First-principles data

According to rev-vdW-DF2//r2SCAN+rVV10, the reaction O(surface) + 2 HBr(g) → 2 Br(surface) + H2O(g) on clean rutile TiO2(110) surface after O → 2 Br exchange at 3.5 O sites per nm² (1.15 nm² cell) (remark: not checked against measurements; sensitive to the slab's thickness) has an average ΔE of reaction over the coverage range from zero to the present coverage of -0.72 eV and an average ΔE of reaction over the coverage range from 2.6 per nm² to the present coverage of -0.20 eV. At the DFT (PBEsol) level, the close-packed step with a triangular microfacet (type B) between (111) terraces of CoSi2 (fluorite structure, unreconstructed, terrace ending in a whole Si-Co-Si layer, one layer high, from the vicinal (553) surface with terraces 14.1 Å wide, second lowest-energy edge termination in PBEsol at midway chemical potentials, whose least coordinated atom is Si with 4 neighbours, with 1 more Si atom per period than the crystal and its terraces would have) (remark: rough, as it depends on the slab's thickness; such dipoles came out smaller than the few measured ones) shows a step dipole per period along the edge (positive values lower the work function) of -0.014 D. At the r2SCAN + Boltzmann transport with a constant mean free path level, Pt2In3 [P-3m1] (r2SCAN structure) (remark: this method missed its lab check) shows a normal Hall coefficient at 295 K (low field along a, negative for n-type conduction) of 4.58 ×10⁻¹⁰ m³/C, a normal Hall coefficient at 295 K in a weak magnetic field parallel to c (negative for n-type conduction) of 4.92 ×10⁻¹⁰ m³/C and an ordinary ⟨RH⟩ (295 K, B → 0, orientation average) of 4.69 ×10⁻¹⁰ m³/C. According to r2SCAN meta-GGA, HfO2 [P2_1/c] (baddeleyite structure, axes a < b < c, β = 100°, in biaxial tension in (100), equal strains in the plane, free along its normal) (remark: on a k-mesh that may miss the band edges) has a calculated Eg (ε_biaxial = 5%) of 4.42 eV, a calculated Eg (ε_biaxial = 5.2%) of 4.48 eV, a calculated Eg (ε_biaxial = 5.5%) of 5.48 eV and a calculated Eg (ε_biaxial = 6%) of 5.31 eV. According to transition-state theory on optB88-vdW//r2SCAN+rVV10, the reaction C6H15OSi* + H* → C6H16OSi at a full inhibitor layer of (tert-butyl)(dimethylamino)dimethylsilane (bound by SiMe2(tBu)(NMe2) + H* → SiC6H15* + C2H7N; 2.1 per nm²) on amorphous SiO2 with 4.1×10¹⁴ OH/cm² (1.45 nm² cell) (remark: r2SCAN+rVV10 missed its lab check on layers' densities and losses; one patch of a glass that a learned potential made; the adsorbed product is no minimum; the loss may only thin the layer; the products lie above the transition state; the slab has a lower form) has a log10(net TOF / s⁻¹) at 150 °C, without competing reactions of -9.4, a log10(net TOF / s⁻¹) at 250 °C, without competing reactions of -3.8, a log10(net TOF / s⁻¹) at 350 °C, without competing reactions of 0.0 and a log10(net TOF / s⁻¹) at 450 °C, without competing reactions of 2.7. At the optB88-vdW//rev-vdW-DF2 level, SiCl2F2(ads) → SiClF2(ads) + Cl(ads) on CoSi(100) with mixed Co/Si termination (remark: the same calculation in rev-vdW-DF2 missed its lab check; an adsorbed state has a lower form, perhaps behind a barrier; DFT didn't follow the whole path) shows an activation energy from the adsorbed reactant of 0.35 eV. According to r2SCAN+rVV10, one Rh atom on defect-free freestanding single-layer GaSe (at its deepest site) has a perpendicular distance from the mid-plane of the sheet of 0.00 Å, an electrons lost by Rh according to Bader charge analysis of -0.57 e, a Hirshfeld magnetic moment of Rh of 0.42 μ_B, a N↑ − N↓ of 1 μ_B, a nearest-neighbour Rh–Ga distance of 2.50 Å and a nearest-neighbour Rh–Se distance of 2.64 Å. At the r2SCAN+rVV10 level, a 2Si+1Al-backed N dangling-bond trap near Si3N4 on polar-face Al0.25Ga0.75N (1.2 Å into the amorphous Si3N4 from interface 1, the metal face, (0001), of Al0.25Ga0.75N against Si3N4, total charge 0, reaction: N-H + H′2 → N-H′ + HH′) (remark: one path at one site in one model; an end point may not be fully relaxed; the path dips below its end; not checked against measurements) shows an energy of reaction (final minus initial state) of 0.00 eV.